First-principles data

We ran DFT (PBE) on Ga2AlAs2Sb (I-4m2) (+1% biaxial strain in the (001) plane) and found that its energy relative to the unstrained cell is 1.437 meV/atom and its mean in-plane stress, positive in tension is 0.925 GPa.
When SnSi7C8 (Pm) (+2.25% shear strain between [010] and [001]) is calculated with DFT (r2SCAN), the energy relative to the unstrained cell is 2.585 meV/atom and the shear stress is 3.350 GPa.
When In2Ga2PSb3 (Amm2) (+2.4% biaxial strain in the (001) plane) is calculated with DFT (PBE), the energy relative to the unstrained cell is 6.890 meV/atom and the mean in-plane stress, positive in tension is 1.441 GPa.
When rutile TiO2 (P42/mnm) (+0.5% biaxial strain in the (001) plane) is calculated with revPBE, the energy relative to the unstrained cell is 0.509 meV/atom and the mean in-plane stress, positive in tension is 1.496 GPa.
We ran DFT (PBE) on parascandolaite (KMgF3) (+3.6% biaxial strain in the (001) plane, other dimensions held) and found that its energy relative to the unstrained cell is 13.79 meV/atom and its mean in-plane stress, positive in tension is 4.759 GPa.
When AuSn4 (Ccce) (+2.4% uniaxial strain along [001]) is calculated with PET-OMAD-S (machine-learned potential), the energy relative to the unstrained cell is 2.310 meV/atom and the uniaxial stress, positive in tension is 1.248 GPa.
We ran MACE-MPA-0 (machine-learned potential) on Ge6TeSe5 (Cm) (+2.4% uniaxial strain along [001], other dimensions held) and found that its energy relative to the unstrained cell is 2.931 meV/atom and its uniaxial stress, positive in tension is 1.075 GPa.
When TaNbCo6 (P-6m2) (-2.4% uniaxial strain along [0001]) is calculated with PET-OMat-S (machine-learned potential), the energy relative to the unstrained cell is 7.268 meV/atom and the uniaxial stress, positive in tension is -8.301 GPa.